First-principles data

| compound | space group | system | method | remark | energy relative to its best terrace site [eV] |
|---|---|---|---|---|---|
| Co | Fm3̄m | atomic H_ads on the (111) face, unreconstructed, with the B step (close-packed, with a triangular microfacet), on the vicinal (332) surface with terraces 11.3 Å wide, one H per 7.3 Å of step, with H in the terrace's middle, in an fcc hollow, bonded to 3 Co of the terrace | RPBE on rescaled PBEsol geometries | not checked against measurements | 0.00 |
| Rh | Fm3̄m | atomic Cl_ads on the (111) face, unreconstructed, with the B step (close-packed, with a triangular microfacet), on the vicinal (332) surface with terraces 12.3 Å wide, one Cl per 8.0 Å of step, with Cl at the step, bonded to 2 Rh of the step's edge | r²SCAN+rVV10 on rescaled PBEsol geometries | not checked against measurements; run without spin, though the metal is nearly magnetic | -0.18 |